Calculated properties

With PBEsol, we obtain for CdSnPbSe3 (I4mm, tetragonal) (pressurized to 4 GPa) a volumetric change of -6.114 %. Calculations on GaAu2Gd2Sb (P-6m2, hexagonal) with SevenNet-0 (machine-learned potential) (remark: without LO-TO splitting) yield a top zone-centre optical mode of 179 cm^-1.